DFT results

With DFT (r2SCAN), we obtain for Ag2I6O18Ti (space group No. 148) a high-frequency edge of the phonon DOS of 813 cm^-1, an arithmetic mean of the phonon frequencies of 328 cm^-1, a Debye temperature ΘD based on the mean phonon frequency ⟨ω⟩ of 628 K, a width of the largest phonon bandgap of 78 cm^-1, an energy of zero-point lattice vibrations of 60.9 meV per atom and a specific heat capacity at constant volume cV (T = 298 K) of 0.402 J/g·K.

Calculations on teepleite (BClH4Na2O4) with DFT (r2SCAN) yield a high-frequency edge of the phonon DOS of 3707 cm^-1, a highest LO phonon frequency at Γ of 3707 cm^-1, an arithmetic mean of the phonon frequencies of 844 cm^-1, a Debye temperature ΘD based on the mean phonon frequency ⟨ω⟩ of 1618 K, a width of the largest phonon bandgap of 2303 cm^-1 and an energy of zero-point lattice vibrations of 156.9 meV per atom.

Calculations on CrSe2 (space group No. 160) with r²SCAN+rVV10 yield a high-frequency edge of the phonon DOS of 337 cm^-1, an arithmetic mean of the phonon frequencies of 188 cm^-1, a Debye temperature ΘD based on the mean phonon frequency ⟨ω⟩ of 362 K, a width of the largest phonon bandgap of 67 cm^-1, an energy of zero-point lattice vibrations of 35.1 meV per atom and a specific heat capacity at constant volume cV (T = 298 K) of 0.329 J/g·K.

With DFT (r2SCAN), we obtain for CsNO2 (space group No. 152) a high-frequency edge of the phonon DOS of 1352 cm^-1, an arithmetic mean of the phonon frequencies of 358 cm^-1, a Debye temperature ΘD based on the mean phonon frequency ⟨ω⟩ of 686 K, a width of the largest phonon bandgap of 610 cm^-1, an energy of zero-point lattice vibrations of 66.5 meV per atom and a specific heat capacity at constant volume cV (T = 298 K) of 0.430 J/g·K.

Calculations on LaYS3 (space group Pnma) with r²SCAN+rVV10 yield a high-frequency edge of the phonon DOS of 367 cm^-1, a highest LO phonon frequency at Γ of 367 cm^-1, an arithmetic mean of the phonon frequencies of 181 cm^-1, a Debye temperature ΘD based on the mean phonon frequency ⟨ω⟩ of 347 K, a width of the largest phonon bandgap of 18 cm^-1 and an energy of zero-point lattice vibrations of 33.7 meV per atom.

Calculations on Cl2Gd2Ge (space group No. 164) with r²SCAN+rVV10 (remark: may be too low, without LO-TO splitting) yield a high-frequency edge of the phonon DOS of 229 cm^-1.

With DFT (r2SCAN), we obtain for F6Ga3O6RbSe2 (space group No. 186) a high-frequency edge of the phonon DOS of 901 cm^-1, a highest LO phonon frequency at Γ of 901 cm^-1, an arithmetic mean of the phonon frequencies of 330 cm^-1, a Debye temperature ΘD based on the mean phonon frequency ⟨ω⟩ of 633 K, a width of the largest phonon bandgap of 217 cm^-1 and an energy of zero-point lattice vibrations of 61.4 meV per atom.

Calculations on LaZn5 (space group No. 191) with DFT (r2SCAN) yield a high-frequency edge of the phonon DOS of 230 cm^-1, an arithmetic mean of the phonon frequencies of 126 cm^-1, a Debye temperature ΘD based on the mean phonon frequency ⟨ω⟩ of 242 K, a width of the largest phonon bandgap of 0 cm^-1, an energy of zero-point lattice vibrations of 23.4 meV per atom and a specific heat capacity at constant volume cV (T = 298 K) of 0.311 J/g·K.

Calculations on CaFeP2O7 (space group P-1) with r²SCAN+U yield a high-frequency edge of the phonon DOS of 1225 cm^-1, a highest LO phonon frequency at Γ of 1225 cm^-1, an arithmetic mean of the phonon frequencies of 482 cm^-1, a Debye temperature ΘD based on the mean phonon frequency ⟨ω⟩ of 924 K, a width of the largest phonon bandgap of 172 cm^-1 and an energy of zero-point lattice vibrations of 89.6 meV per atom.

With r²SCAN+rVV10, we obtain for AuCu2F8 (space group No. 2) (remark: may be too low, without LO-TO splitting) a high-frequency edge of the phonon DOS of 561 cm^-1.

With DFT (r2SCAN), we obtain for AgMgY (space group No. 189) a high-frequency edge of the phonon DOS of 259 cm^-1, an arithmetic mean of the phonon frequencies of 135 cm^-1, a Debye temperature ΘD based on the mean phonon frequency ⟨ω⟩ of 259 K, a width of the largest phonon bandgap of 54 cm^-1, an energy of zero-point lattice vibrations of 25.1 meV per atom and a specific heat capacity at constant volume cV (T = 298 K) of 0.325 J/g·K.

Calculations on BaLa2O7W (space group No. 14) with DFT (r2SCAN) yield a high-frequency edge of the phonon DOS of 791 cm^-1, an arithmetic mean of the phonon frequencies of 303 cm^-1, a Debye temperature ΘD based on the mean phonon frequency ⟨ω⟩ of 581 K, a width of the largest phonon bandgap of 79 cm^-1, an energy of zero-point lattice vibrations of 56.3 meV per atom and a specific heat capacity at constant volume cV (T = 298 K) of 0.314 J/g·K.